Simulation summary

| Crystal | Symmetry | measured | Theory | Remark | Result |
|---|---|---|---|---|---|
| orthorhombic CsCuSe3Zr | Cmcm, no. 63 | - | r2SCAN | - | volumetric mass density 5.36 g cm⁻³; crystal binding energy relative to isolated atoms 4.32 eV per atom |
| trigonal H8La2Ni5 | P321, no. 150 | - | PBEsol | - | net spin moment 0.00 Bohr magnetons per atom |
| tetragonal GeLi2PbS4 | I-42m, no. 121 | band gap 2.41 eV (tetragonal) | DD-r2SCANH with spin-orbit coupling | - | calculated band gap 2.49 eV |
| PmZnSbO | P4/nmm | - | r2SCAN | - | volume per atom 20.5 Å3/atom |
| triclinic Au2Ni2O8Pd3 | P-1, no. 2 | - | r2SCAN+U | the magnetic order is undecided | energy change from FM to the most stable non-FM ordering 1 meV per magnetic atom |
| monoclinic Cl2HgO2Pb2 | C2/m, no. 12 | - | HSE06 | - | volume per atom 23.0 Å3/atom |
| hexagonal CrCsNaO4 | P6_3, no. 173 | - | r2SCAN+rVV10 | - | net spin moment 0.00 Bohr magnetons per atom |
| TcO2·2H2O | C2/m | - | r2SCAN+rVV10 | - | volumetric mass density 3.98 g cm⁻³; signed distance to the hull of all other phases (positive above) 64 meV/atom; crystal binding energy relative to isolated atoms 4.26 eV per atom |